formula & symmetry & theory & calculated band gap [eV] \\
\hline
ZnCd2C3N6 & C2/m & DD-r²SCANH & 4.47 \\